{"formula": "zinc-blende AlAs", "sg": "F-43m", "case": "Sn on Al's site, charge +1, atom: As with 3 Al at 2.47 Å and 1 Sn at 2.60 Å, 2.6 Å from the defect", "xc": "PBEsol ΔSCF on r²SCAN geometries", "remark": "such values missed their lab check; one k-point can split like atoms by about 0.3 eV", "E_B(As 3d) − E_B(As 3d, perfect crystal) [eV]": 0.58}
{"formula": "monoclinic hafnium oxide", "sg": "P21/c, monoclinic", "case": "(Sn_{Hf} + Cu_{i}) complex, ground-state configuration in each charge state", "xc": "r2SCAN", "remark": "the supercell may bias an open shell's anisotropy; not checked against measurements", "lowest principal value of the defect elastic dipole, q = +2, Fermi energy at the valence-band maximum (expansion positive) [eV]": 3.2, "second-largest principal value of the elastic dipole tensor P_ij at q = +2 with the Fermi level at the valence band edge (positive sign for expansion) [eV]": 9.6, "highest principal component of the elastic dipole tensor, P_max (charge state +2, Fermi level at the valence band maximum, positive for expansion of the host) [eV]": 13.4}
{"formula": "amorphous In-Ga-Zn oxide (In:Ga:Zn = 1:2:1)", "case": "In atom (bonded to 6 O; 3.99 Å from the defect) at an O vacancy holding two H (charge +2; as one H on metal and a hydroxyl; the missing O was bonded to 2 In, 1 Ga and 1 Zn; nearest metals Zn at 2.0 Å, In at 2.2 Å, In at 2.3 Å, Ga at 2.5 Å and In at 3.4 Å)", "xc": "r2SCAN", "remark": "not checked against measurements; a learned potential made the glass; without the cell's charged background, about 0.2 eV higher per unit of positive charge; with the core hole its sign may differ", "In 1s BE shift (initial state only) vs. mean In BE of the defect-free film [eV]": 0.07, "initial-state In 1s core-level binding energy shift relative to the same atom in the defect-free structure [eV]": 0.41}
{"formula": "Ge(100)-(2×1) surface with all dimers doubly occupied by H (one per dimer atom)", "case": "recoil ejection of GeH from the surface, GeH group with 3 Ge–Ge bonds to the solid and its Ge at 1.45 Å below the outermost atom, launched as a whole with 8.04 eV along the outward normal, 1.28 nm² surface cell, T = 0 K, single trajectory", "xc": "r²SCAN molecular dynamics", "ΔE_pot(t = 12.97 fs) [eV]": 1.03, "ΔE_pot(t = 25.45 fs) [eV]": 2.72, "ΔE_pot(t = 39.38 fs) [eV]": 4.18, "ΔE_pot(t = 55.92 fs) [eV]": 4.42, "ΔE_pot(t = 76 fs) [eV]": 5.19, "ΔE_pot(t = 97.51 fs) [eV]": 5.38}
{"formula": "HfZrO4", "sg": "P21", "case": "Li on Hf's site, an ordered alloy", "xc": "G0W0@r²SCAN + r²SCAN relaxation energies", "remark": "a charge may not be stable; the host's gap may be too narrow; the carriers probably lie mostly on the host's atoms; a doubtful quasiparticle; not converged with the cell's size; not checked against measurements", "acceptor level (0/-) above E_v [eV]": 0.64}
{"formula": "clean Au(111)", "case": "ordered monolayer of the phosphonic acid C4H11O3P (R-PO(OH)2 → RPO3* + H2, R = butyl), areal density 3.43 nm⁻², 1-molecule supercell", "xc": "r²SCAN+rVV10 on rev-vdW-DF2 geometries", "remark": "this kind of calculation missed its lab check; such changes were mostly too negative; without the herringbone reconstruction", "work-function modification Δϕ due to the coating [eV]": 0.47}
{"formula": "clean GaN(10-10)", "case": "surface Ga atom (bonded to 3 N, and to C of the adsorbate; 0.1 Å above the adsorbate-free surface's top heavy atom) beside intact adsorbed C2H4, areal coverage of 1.01 per square nanometer", "xc": "r²SCAN+rVV10", "Ga-N bond length (min) [Å]": 1.95, "longest Ga-N bond distance [Å]": 2.02, "Ga–C bond length to the adsorbate [Å]": 1.98}
{"formula": "surface reaction Si2Cl6* → SiCl2SiCl3* + Cl* over PtSi(011), Si-terminated, axes b < a < c, with a preadsorbed Si density of 15.8 per nm²", "case": "A = 1.58 nm²", "xc": "r²SCAN+rVV10//rev-vdW-DF2", "remark": "the same calculation in rev-vdW-DF2 missed its lab check on clean surfaces' barriers; the search may have missed a lower arrangement of the layer; DFT didn't follow the whole path; it binds differently on the clean surface", "change in transition-state energy from the clean surface, with both energies relative to the gas [eV]": 0.14}
{"formula": "gas-phase ligand-exchange reaction TaBr5 + GeH4 → TaHBr4 + GeH3Br", "xc": "ωB97X-D3(BJ)", "length of the newly formed Ta–H bond in the first product [Å]": 1.72, "Mayer's bond order for the new tantalum-hydrogen bond in the first-listed product": 0.95, "charge on Ta in the first product from Hirshfeld population analysis [e]": 0.47, "newly formed Ge–Br bond distance in product 2 [Å]": 2.30, "MBO of the newly formed Ge–Br bond in product 2": 1.01, "Hirshfeld charge at the Ge center of the second product [e]": 0.30}
{"formula": "clean Cu(111)", "case": "band of the rock of CH3 bonded to C (mixed with the C-C stretch of CH3 bonded to C; one mode per cell) at the reacting site after the step EtSH → SEt* + H* (EtSH dissociates at a bond to H), simulation cell of 0.9 nm²", "xc": "PBEsol", "remark": "not checked against measurements; the product may have lower forms", "out-of-plane IR intensity per cell [km/mol]": 2.7}
{"formula": "CoCl2(10-14) + 1 CoCl2 unit", "case": "reaction Co(en)* + 2 Cl* → CoCl2(en)(g) (en = ethylenediamine) at the added Co atom (originally bonded to 4 Cl), cell area 1.49 nm²", "xc": "HSE06-D3(BJ)//r²SCAN+rVV10", "remark": "not checked against measurements", "etch product desorption energy [eV]": 1.69}
{"formula": "GaSb (gallium antimonide)", "case": "Br_{Sb}", "xc": "r²SCAN+rVV10 with HSE06 band edges", "remark": "an unsure finite-size correction", "zero-phonon line for hole capture in charge state +1 [eV]": 0.47, "Franck–Condon shift for hole capture at charge +1 [eV]": 0.15, "mean phonon energy ħω for hole capture at q = +1 [meV]": 18, "lower bound on the Huang–Rhys factor S for hole capture in charge state +1": 8.6, "ΔE_b (classical, nonradiative hole capture, q = +1) [eV]": 0.17, "full width at half maximum of the emission band at 300 K for hole capture at charge +1 [eV]": 0.21}